{"compound": "O12 Sn3 Sr4 Zr1", "space_group": "No. 83", "method": "DFT-PBEsol", "remark": "doubtful: it includes the strain energy of another functional's geometry", "energy of mixing ΔE_mix (reference states: SrSnO3 and SrZrO3, both in space group I4/mcm) [meV per atom]": -12.12}
{"compound": "Sr4Zr3SnO12", "space_group": "P4/m", "method": "DFT (LDA)", "remark": "doubtful: it includes the strain energy of another functional's geometry", "energy of mixing ΔE_mix (reference states: SrSnO3 and SrZrO3, both in space group I4/mcm) [meV per atom]": -10.04}